First-principles data

PBEsol ΔSCF on r²SCAN+rVV10 geometries gives a surface Zn atom (bonded to 3 O, and to C of the adsorbate; 1.0 Å below the adsorbate-free surface's top heavy atom) beside reacted AlMe3 (split into C2H6Al (on O) and CH3 (on Zn)) on hydroxylated wurtzite ZnO(0001) (5.6 bridging OH/nm²) (surface concentration Γ = 0.92 nm⁻²) (remark: its lab check passed, but had no case like this; the slab has an unscreened polarization field; the slab's own field lowers the top's lines by roughly 0.2 eV against the substrate's; its calibration, in a metal, may not carry over; other products may be lower) a binding energy E_b of the zinc 2p3/2 level with respect to the vacuum level of the surface without adsorbates (calibrated to one measured line) of 1023.80 eV.